1. hafnon (hafnium(IV) silicate), vacancy on the Si sublattice, charge +2, spin 2, about Cs symmetry, nucleus: O with 1 O at 1.32 Å and 1 Hf at 2.27 Å, 6.44 Å from the atom with the most spin: r2SCAN on HSE06 geometries (remark: a lower, rearranged state exists; the state is in doubt; the sign means little, as η is near 1) ¹⁷O nuclear quadrupole coupling e²Qq/h 14.3 MHz
2. hafnium zirconate [Pc], Sc incorporated on the Hf sublattice adjacent to Sc incorporated on the Hf sublattice, polar orthorhombic phase, Hf and Zr in alternate (001) planes, charge -1, spin 1/2, about C1 symmetry, nucleus: O with 2 Zr at 2.04 to 2.14 Å and 1 Hf at 2.15 Å, 2.77 Å from the atom with the most spin: r2SCAN on HSE06 geometries (remark: this charge is never the stable one) ¹⁷O nuclear quadrupole coupling e²Qq/h 1.99 MHz, ∫(ρ↑ − ρ↓) dV over the atom's Voronoi cell 0.026 electrons
3. monoclinic hafnium(IV) oxide, vacancy on the Hf sublattice adjacent to S incorporated on the O sublattice, charge -1, spin 1/2, on the O site with 3 Hf at a mean 2.08 Å, about C1 symmetry, nucleus: O with 3 Hf at 2.03 to 2.18 Å, 5.01 Å from the atom with the most spin: PBEsol on HSE06 geometries (remark: this charge is never the stable one; the sign means little, as η is near 1) ¹⁷O nuclear quadrupole coupling e²Qq/h 0.53 MHz
4. magnesium monoxide, Hg incorporated on the Mg sublattice, charge -1, spin 1/2, about Oh symmetry, nucleus: O with 6 Mg at 2.08 to 2.13 Å, 4.74 Å from the atom with the most spin, mean of 24 alike: r2SCAN on HSE06 geometries ¹⁷O nuclear quadrupole coupling e²Qq/h 0.50 MHz, ∫(ρ↑ − ρ↓) dV over the atom's Voronoi cell 0.002 electrons
5. quartz (silicon(IV) oxide) [P3₂21], interstitial Cu atom adjacent to Ge incorporated on the Si sublattice, charge +2, spin 1/2, about C1 symmetry, nucleus: O with 2 Si at 1.65 to 1.67 Å and 1 Cu at 2.24 Å, 2.24 Å from the atom with the most spin: HSE06 hybrid DFT (remark: the sign means little, as η is near 1) ¹⁷O nuclear quadrupole coupling e²Qq/h -4.61 MHz, quadrupole asymmetry parameter 0.96
6. zircon (ZrSiO₄), vacancy on the O sublattice adjacent to P incorporated on the Si sublattice, charge 0, spin 1/2, about Cs symmetry, nucleus: O with 1 P at 1.63 Å and 2 Zr at 2.16 to 2.25 Å, 4.31 Å from the atom with the most spin, mean of 2 alike: r2SCAN on HSE06 geometries ¹⁷O nuclear quadrupole coupling e²Qq/h -4.63 MHz, ∫(ρ↑ − ρ↓) dV over the atom's Voronoi cell 0.023 electrons
7. monoclinic ZrO2 [P21/c], Fe on Zr's site, charge -2, spin 2, about C1 symmetry, nucleus: O with 3 Zr at 2.11 to 2.21 Å and 1 Fe at 2.24 Å, 2.24 Å from the atom with the most spin, mean of 2 alike: r2SCAN on HSE06 geometries ¹⁷O nuclear quadrupole coupling e²Qq/h -0.75 MHz, ∫(ρ↑ − ρ↓) dV over the atom's Voronoi cell 0.031 electrons
8. rutile titanium(IV) oxide [P4₂/mnm], Ru incorporated on the Ti sublattice, charge +2, spin 1, about C2 symmetry, nucleus: O with 3 Ti at 1.93 to 1.99 Å, 3.98 Å from the atom with the most spin, mean of 2 alike: r2SCAN on HSE06 geometries ¹⁷O nuclear quadrupole coupling e²Qq/h 1.36 MHz, ∫(ρ↑ − ρ↓) dV over the atom's Voronoi cell 0.005 electrons
9. α-Al2O3 [R-3c], Rh on Al's site, charge +1, spin 1/2, about C1 symmetry, nucleus: O with 3 Al at 1.89 to 2.05 Å and 1 Rh at 1.97 Å, 1.97 Å from the atom with the most spin: r2SCAN on HSE06 geometries ¹⁷O nuclear quadrupole coupling e²Qq/h -4.09 MHz, ∫(ρ↑ − ρ↓) dV over the atom's Voronoi cell 0.030 electrons
10. monoclinic gallium sesquioxide, vacancy on the Ga sublattice adjacent to Ca incorporated on the Ga sublattice, charge -1, spin 1/2, on the Ga site with 4 O at a mean 1.84 Å and the Ga site with 6 O at a mean 2.00 Å, about C1 symmetry, nucleus: O with 1 O at 1.30 Å, 1 Ga at 2.18 Å and 1 Ca at 2.37 Å, with the most spin: r2SCAN on HSE06 geometries (remark: the sign means little, as η is near 1) ¹⁷O nuclear quadrupole coupling e²Qq/h 14.8 MHz
11. C-type yttrium sesquioxide, yttrium–oxygen divacancy, charge -2, spin 1/2, on the Y site with 6 O at a mean 2.28 Å, about C1 symmetry, nucleus: O with 4 Y at 2.25 to 2.35 Å, 2.35 Å from the atom with the most spin: r2SCAN on HSE06 geometries ¹⁷O nuclear quadrupole coupling e²Qq/h 0.56 MHz, ∫(ρ↑ − ρ↓) dV over the atom's Voronoi cell 0.043 electrons
12. rutile tin(IV) oxide, F incorporated on the O sublattice adjacent to Al incorporated on the Sn sublattice, charge +1, spin 1/2, about Cs symmetry, nucleus: O with 1 Al at 2.04 Å and 2 Sn at 2.24 Å, with the most spin: r2SCAN on HSE06 geometries ¹⁷O nuclear quadrupole coupling e²Qq/h -9.18 MHz, ∫(ρ↑ − ρ↓) dV over the atom's Voronoi cell 0.705 electrons
13. zinc monoxide, Mg incorporated on the Zn sublattice adjacent to Cu incorporated on the Zn sublattice, charge +1, spin 1, about C1 symmetry, nucleus: O with 1 Cu at 1.89 Å and 3 Zn at 2.03 to 2.04 Å, 1.89 Å from the atom with the most spin: r2SCAN on HSE06 geometries ¹⁷O nuclear quadrupole coupling e²Qq/h -4.05 MHz, ∫(ρ↑ − ρ↓) dV over the atom's Voronoi cell 0.233 electrons
14. indium gallium zinc oxide [P2/m], Re incorporated on the Ga sublattice, Ga and Zn ordered in rows, charge +1, spin 3/2, about C1 symmetry, nucleus: O with 1 Re at 1.93 Å and 2 Zn at 1.98 to 2.07 Å, 1.93 Å from the atom with the most spin: r2SCAN on HSE06 geometries ¹⁷O nuclear quadrupole coupling e²Qq/h -4.46 MHz, ∫(ρ↑ − ρ↓) dV over the atom's Voronoi cell 0.157 electrons
15. tetragonal SrTiO3 [I4/mcm], Pd on Ti's site, charge -1, spin 1/2, about C1 symmetry, nucleus: O with 1 Ti at 1.89 Å, 1 Pd at 2.00 Å and 4 Sr at 2.63 to 2.89 Å, 2.0 Å from the atom with the most spin: r2SCAN on HSE06 geometries (remark: some of the distortion may be the host's own) ¹⁷O nuclear quadrupole coupling e²Qq/h -5.23 MHz, ∫(ρ↑ − ρ↓) dV over the atom's Voronoi cell 0.012 electrons